First-principles data

According to PBEsol on HSE06 geometries, a complex of a hydrogen interstitial and substitutional magnesium on the aluminum site in alpha-aluminum(III) oxide (spin-1/2 center with charge -1 and roughly C3 symmetry) (remark: this charge is never the stable one) has a net spin magnetization summed over all Al sites of 0.02 electrons, a net spin magnetization summed over all H sites of 0.62 electrons, a net spin magnetization summed over all Mg sites of 0.01 electrons and a net spin magnetization summed over all O sites of 0.35 electrons.